Calculated properties

With r2SCAN, we obtain for Tl4Pb3P4S15 (P1) an enthalpy of formation of -0.5 eV atom⁻¹. With PBE, we obtain for strontium molybdate (I41/amd) an enthalpy of formation of -2.6 eV atom⁻¹. Experimentally, SrMoO4 (I41/a) has a formation enthalpy of -370.3 kcal/mol, or -2.676 eV/atom (298 K).